DFT results

DFT (r2SCAN) gives ScHfZr<sub>2</sub>O (P4/mmm, #123) a total DOS at the Fermi energy calculated with SOC of 0.96 per eV per atom and a cohesive energy E<sub>c</sub> including the spin-orbit interaction of 6.02 eV/atom.
DFT (r2SCAN) gives EuIr<sub>4</sub>B<sub>4</sub> (P4<sub>2</sub>/n, #86) a total DOS at the Fermi energy calculated with SOC of 0.65 per eV per atom.